DFT results

| formula | symmetry | case | functional | remark | result |
|---|---|---|---|---|---|
| ScPdP | F-43m | - | DFT (PBEsol) | - | frequency of the lowest Γ-point optical mode (negative values denote imaginary frequencies) 229.3 cm⁻¹; extraordinary minus ordinary refractive index 0.000 |
| PSI | C2/m | - | r2SCAN+D3(BJ) | - | average distance from the P site to its 3 nearest neighbors 2.346 Å |
| Ru10SiGe | C2/m | - | r2SCAN meta-GGA | doubtful: the cell and its end members may not have kept one structure | energy relative to the composition-weighted average of Ru5Si and Ru5Ge in their Cmmm forms 1.741 meV/atom |
| BaY2O4 | Fd-3m | - | r2SCAN meta-GGA | - | atomic volume 18 Å³ per atom |
| CsRbCd2P2 | P-3m1 | - | PET-OMat-S (machine-learned potential) | without LO-TO splitting | highest-frequency Γ mode without LO–TO splitting 249 cm⁻¹ |
| Pd5Ag3 | Cmmm | uniaxially strained by +0.8% along [010] | SCAN | - | calculated VBM–CBM gap 0.0 eV |
| MgGe2O5 | Cmcm | - | HSE06 hybrid DFT | - | calculated VBM–CBM gap 4.4 eV |
| ZrTaB4 | P6/mmm | 1 + 1 superlattice | r2SCAN meta-GGA | - | electrical resistivity at 300 K 6 uOhm cm |